First-principles data

RbSrCl3 [Pnma, #62] by r2SCAN+U ΔSCF, scaled to measurement -> estimated E_abs (Eu²⁺, lowest 4f→5d) 3.09 eV
Sr-åkermanite (Sr2MgSi2O7) [P-421m] by r2SCAN+U ΔSCF, scaled to measurement -> estimated E_abs (Eu²⁺, lowest 4f→5d) 2.83 eV